DFT results

LDA (VWN) gives UGa (#187) (remark: doubtful: it includes the strain energy of another functional's geometry) a structural energy difference relative to the Cmmm form of -205.6 meV per atom. MS-B86bl gives Hf4CO (#74) (remark: doubtful: it includes the strain energy of another functional's geometry) a structural energy difference relative to the Cmmm form of 64.33 meV per atom. AM05 gives Zr5Tl (#38) (remark: doubtful: it includes the strain energy of another functional's geometry) a structural energy difference relative to the Cmmm form of 61.27 meV per atom. DFT-LDA predicts that TiNi5 (#194) (remark: doubtful: it includes the strain energy of another functional's geometry) has a structural energy difference relative to the Cmmm form of 130.6 meV per atom. hybrid DFT (HSE06) predicts that ZnNi5 (#155) (remark: doubtful: it includes the strain energy of another functional's geometry) has a structural energy difference relative to the Cmmm form of 73.50 meV per atom. DFT-LDA predicts that Li7Cu (Pmmm) (remark: doubtful: it includes the strain energy of another functional's geometry) has a structural energy difference relative to the Cmmm form of 7.53 meV per atom.